Simulation summary

We ran r2SCAN+rVV10 with HSE06 band edges on a NbRuSb (110)/cubic GaN (110) junction and found that its valence band offset of NbRuSb with respect to GaN is 1.50 eV and its conduction band offset of NbRuSb with respect to GaN is -0.51 eV.
When a t-HfO2 (001)/InF3 (10-14) junction is calculated with r2SCAN+rVV10 with HSE06 band edges, the valence band offset of HfO2 with respect to InF3 is 1.93 eV and the conduction band offset of HfO2 with respect to InF3 is 1.80 eV.
When F-43m ZnTe(110) on Pnma BaCu2Se2(001) is calculated with r2SCAN+rVV10 with HSE06 band edges, the valence band offset of ZnTe with respect to BaCu2Se2 is -0.27 eV and the conduction band offset of ZnTe with respect to BaCu2Se2 is 0.08 eV.
We ran r2SCAN+rVV10 with HSE06 band edges on a Ge2ON2 (100)/Ba3V2O8 (0001) junction and found that its valence band offset of Ge2ON2 with respect to Ba3V2O8 is -1.73 eV and its conduction band offset of Ge2ON2 with respect to Ba3V2O8 is -2.61 eV.
When a tetragonal GeO2 (110)/CuGaSe2 (101) junction is calculated with r2SCAN+rVV10 with HSE06 band edges, the valence band offset of GeO2 with respect to CuGaSe2 is -3.27 eV and the conduction band offset of GeO2 with respect to CuGaSe2 is -0.89 eV.
We ran r2SCAN+rVV10 with HSE06 band edges on a SiS2 (010)/AgAuF4 (100) junction and found that its valence band offset of SiS2 with respect to AgAuF4 is 0.27 eV and its conduction band offset of SiS2 with respect to AgAuF4 is 1.84 eV.
When a GdTaO4 (11-1)/SiO2 (001) [I-42d] junction is calculated with r2SCAN+rVV10 with HSE06 band edges (remark: 4f levels left out), the valence band offset of GdTaO4 with respect to SiO2 is 0.67 eV and the conduction band offset of GdTaO4 with respect to SiO2 is -1.56 eV.
We ran r2SCAN+rVV10 with HSE06 band edges on P-4m2 AlInAs2(100) [zincblende (110)] on Amm2 BaTiO3(100) and found that its valence band offset of AlInAs2 with respect to BaTiO3 is 3.12 eV and its conduction band offset of AlInAs2 with respect to BaTiO3 is 1.01 eV.